Simulation summary

Ba3CaRhO6 (space group R-3c); r²SCAN; mean Bader basin volume (Ba) 23.2 Å³; mean Bader basin volume (Ca) 12.1 Å³; mean Bader basin volume (Rh) 10.9 Å³; mean Bader basin volume (O) 14.1 Å³
cubic thallium silver gallium fluoride (Tl2AgGaF6) (space group #225); r²SCAN; mean Bader basin volume (Tl) 27.3 Å³; mean Bader basin volume (Ag) 17.8 Å³; mean Bader basin volume (Ga) 6.4 Å³; mean Bader basin volume (F) 13.4 Å³
tetragonal lanthanum rhodium copper antimonide (La2RhCu3Sb4) (space group #115); r²SCAN; mean Bader basin volume (La) 23.3 Å³; mean Bader basin volume (Rh) 21.1 Å³; mean Bader basin volume (Cu) 15.5 Å³; mean Bader basin volume (Sb) 26.2 Å³
Ti2S3 (space group C2/c); r²SCAN; mean Bader basin volume (Ti) 9.3 Å³; mean Bader basin volume (S) 22.9 Å³
orthorhombic titanium nickel phosphide (Ti3Ni4P4) (space group #71); r²SCAN; mean Bader basin volume (Ti) 9.6 Å³; mean Bader basin volume (Ni) 10.8 Å³; mean Bader basin volume (P) 16.0 Å³
Hf2CoIn (space group C2/m); r²SCAN; mean Bader basin volume (Hf) 16.5 Å³; mean Bader basin volume (Co) 17.6 Å³; mean Bader basin volume (In) 26.5 Å³
monoclinic Hf2ZrNi2Pd2Sb4 (space group #6); r²SCAN; mean Bader basin volume (Hf) 15.0 Å³; mean Bader basin volume (Zr) 15.0 Å³; mean Bader basin volume (Ni) 14.0 Å³; mean Bader basin volume (Pd) 20.4 Å³; mean Bader basin volume (Sb) 26.1 Å³
orthorhombic Ag-Au compound Ag3Au5 (space group #25); r²SCAN; mean Bader basin volume (Ag) 15.7 Å³; mean Bader basin volume (Au) 18.4 Å³